Computed values

## hexagonal Hf₂OS [P6₃/mmc, no. 194]
PBEsol results
formation energy from the elements: -1.8 eV per atom